Task: estimate the transition-state theory on rev-vdW-DF2//r2SCAN+rVV10 result for Mo(CO)6 adsorbed on a full inhibitor layer of trimethoxy(propyl)silane (bound by Si(nPr)(OMe)3 + H* → SiC5H13O2* + CH4O; 2.8 per nm²) on a-SiO2 with a surface OH coverage of 4.1 per nm² (1.45 nm² of surface per supercell) (remark: not checked against measurements; one patch of a glass that a learned potential made; the slab has a lower form; with estimated vibrations).
Answer: log10 of the rate constant for non-dissociative desorption in s⁻¹ at 150 °C 12.3

Task: estimate the transition-state theory on HSE06-D3(BJ)//r2SCAN+rVV10 result for (benzene)(1,3-cyclohexadiene)ruthenium adsorbed on a full inhibitor layer of acetylacetone (enol) (bound by Hacac + NH2* → C5H7O2* + NH3; 3.4 per nm²) on amorphous Si3N4 with surface densities of 4.3 NH2 and 4.3 NH per nm² (1.16 nm² of surface per supercell) (remark: not checked against measurements; one patch of a glass that a learned potential made; the slab has a lower form; with estimated vibrations).
Answer: log10 of the rate constant for non-dissociative desorption in s⁻¹ at 150 °C 11.6 and log10 of the rate constant for non-dissociative desorption in s⁻¹ at 250 °C 12.8